| Formula | Space group | Case | Theory | Result |
|---|---|---|---|---|
| LiCu3In2 | P-3m1, trigonal | - | DFT-PBEsol | density of states N(E) averaged over approximately E_F ± 0.4 eV 0.376 states/eV per atom |
| GaAlAs2 | P3m1 | +1.5% biaxial strain in the (0001) plane | PET-OMat-S (machine-learned potential) | E(ε) − E(0) 4.771 meV/atom; ⟨σ_∥⟩ (tension positive) 2.121 GPa |
| HfSi5N8 | R-3m | - | SevenNet-l3i5+D3(BJ) (machine-learned potential) | volume 9.1 Å3/atom |
| ScTaO4 | P-4m2 | - | DFT (LDA) | volume 10.0 Å3/atom |
| Ta6AlSnC4 | P-6m2, hexagonal | - | PET-OMAD-S (machine-learned potential) | volume 13.5 Å3/atom |
| CSiO4 | R-3m, rhombohedral | at a pressure of 8 GPa | DFT-PBE | volume 13.3 Å3/atom |
| Nb6InPb | Pm-3 | +1.5% biaxial strain in the (001) plane | PET-OMAD-S (machine-learned potential) | volume 18.8 Å3/atom |
| InAlP2 | R3m, rhombohedral | (0001) in-plane biaxial strain of -1% | DFT-PBE | hole effective mass (harmonic mean over directions) 0.303 m0; E(ε) − E(0) 2.262 meV/atom; ⟨σ_∥⟩ (tension positive) -1.559 GPa |
| TaZrCu | I4mm | - | PW91 | density of states N(E) averaged over approximately E_F ± 0.2 eV 0.931 states/eV per atom |
| cubic perovskite CsCaF3 | - | - | GW (G0W0@PBE) | theoretical band gap 10.54 eV |
| NbN | P63/mmc | on the lattice of MoN | DFT-PBEsol | mean nearest-neighbour (NN) spacing 2.157 Å; mean Nb-site bond distance (CN = 6) 2.157 Å |
| TaVSe5 | I4mm, tetragonal | - | SCAN | density of states N(E) averaged over approximately E_F ± 0.2 eV 0.445 states/eV per atom; spin polarisation near the Fermi level 60.73 % |
| Cs2Tl2BrCl5 | I4mm, tetragonal | - | DFT-PBEsol | heat of formation -1.34 eV per atom |
| Ba2SnTiO6 | P4/mmm | started as P4/mmm | SevenNet-l3i5+D3(BJ) (machine-learned potential) | heat of formation -2.75 eV per atom |
| Sr2BiTaO6 | Pmm2, orthorhombic | - | hybrid DFT (HSE06) | theoretical band gap 2.71 eV |
| B27 TiSi | - | (100) in-plane biaxial strain of +1.2% | PET-OMAD-S (machine-learned potential) | E(ε) − E(0) 3.791 meV/atom; ⟨σ_∥⟩ (tension positive) 3.399 GPa |
| InGaPAs | R3m, rhombohedral | (0001) in-plane biaxial strain of +2.4% | DFT (LDA) | lattice constant a 4.131 Å; c lattice constant 19.71 Å; density 4.967 g/cm3; mean nearest-neighbour (NN) spacing 2.463 Å; shortest In–X distance (X in the first shell) 2.529 Å; distance from In to its farthest first-shell neighbor 2.569 Å |
| Pb2ZrTiS6 | Amm2, orthorhombic | - | rSCAN | m_e* 0.50 m0 |
| Ni4GeSi | Pmn21, orthorhombic | - | DFT-PBEsol | lattice constant a 3.744 Å; length of lattice vector b 4.996 Å; c lattice constant 7.091 Å; density 8.401 g/cm3; mean nearest-neighbour (NN) spacing 2.326 Å; shortest Ge–X distance (X in the first shell) 2.328 Å |
| Sr2ZrSnO6 | I4/m | - | rigid-ion Morse (force field) | energy relative to the P4/mbm phase -0.86 meV/atom |
| LiAgTa2O6 | R3, rhombohedral | - | GW (G0W0@PBE) | theoretical minimum direct band gap 3.758 eV |
| CoAg | Pm-3m, cubic | - | DFT-PBEsol | volume 13.6 Å3/atom |
| BaSnNCl | R3m, rhombohedral | - | PW91 | m_e* 0.36 m0 |
| Al2PAs | R3m | +2.25% biaxial strain in the (11-20) plane | GFN1-xTB (tight binding) | E(ε) − E(0) 8.800 meV/atom; ⟨σ_∥⟩ (tension positive) 2.849 GPa |
| L10-ordered FePt | - | +1% (001) biaxial strain, out-of-plane dimension fixed | MEAM (force field) | E(ε) − E(0) 4.215 meV/atom; ⟨σ_∥⟩ (tension positive) 4.928 GPa |
| MgCdZn2Te4 | Cm, monoclinic | (001) in-plane biaxial strain of +0.75% | PET-OMat-S (machine-learned potential) | volume 32.6 Å3/atom |
| CdCu3O4 | P3m1, trigonal | - | MACE-MPA-0 (machine-learned potential) | volume 12.8 Å3/atom |
| Ge3SiO8 | C2/m, monoclinic | -2.4% uniaxial strain parallel to [001] | rev-vdW-DF2 | theoretical minimum direct band gap 2.219 eV |
| LiBiBr6 | R-3 | - | PET-MAD-S 1.6 (machine-learned potential) | volume 30.0 Å3/atom |
| Fe6AlBiN2 | Fm-3m | - | DFT-PBEsol | theoretical band gap 0.00 eV |
| CaMoS2Cl | I-4m2, tetragonal | - | DFT (LDA) | heat of formation -1.23 eV per atom |
| Ge2HfN4 | Pm, monoclinic | (010) in-plane biaxial strain of +1.5% | PET-OMAD-S (machine-learned potential) | E(ε) − E(0) 5.739 meV/atom; ⟨σ_∥⟩ (tension positive) 4.437 GPa |